Computed values

Formula & Method & Interface energy [J/m²] \\
\hline
CuGa$_{2}$ on SiGe(001) & DFT (r2SCAN) & 0.77 \\
TaPt2 on SiGe(001) & DFT (r2SCAN) & 0.46 \\
Ni$_{3}$Ge on AlGaN$_{2}$(10$\bar{1}$0) & DFT (r2SCAN) & 2.09 \\
Au$_{3}$Cu on c-BN(001) & DFT (r2SCAN) & 4.86 \\